bare Si(100), with buckled dimers (p(2×2)), surface Si atom (bonded to 3 Si, and to Mo of the adsorbate; 0.3 Å below the adsorbate-free surface's top heavy atom) beside the adsorbed product of the step MoO2Cl2 → MoO2Cl* + Cl*, coverage 0.85 per nm²; r2SCAN ΔSCF on r2SCAN+rVV10 geometries (remark: its lab check passed, but had no case like this; the product may have lower forms); Si 2p3/2 XPS shift due to initial-state effects, measured from the substrate's own peak 0.03 eV